Computed values

Within r2SCAN+rVV10, CrTe2 [P-3m1] is found to have an exfoliation energy of 27.5 meV/Å², an exfoliation energy of 117 meV/atom, an exfoliation energy without relaxing the layer of 34.8 meV/Å², a layer states at Fermi level of 0.39 per eV per atom and a layer work function of 5.54 eV.
HfZrSeS₅ [Pm] was studied in r2SCAN+rVV10, where its exfoliation energy equals 19.9 meV/Å², its exfoliation energy equals 46 meV/atom and its exfoliation energy from a better stacking equals 20.8 meV/Å².
CaTe2F10 [C2/c] was studied in r2SCAN+rVV10, where its exfoliation energy equals 19.4 meV/Å², its exfoliation energy equals 32 meV/atom and its exfoliation energy without relaxing the layer equals 28.0 meV/Å².
Within r2SCAN+rVV10, BaCoGe [P4/nmm] is found to have an exfoliation energy of 40.9 meV/Å², an exfoliation energy of 115 meV/atom, a layer states at Fermi level of 0.69 per eV per atom, a layer work function of 2.74 eV and a layer net moment of 0.39 μB per formula unit.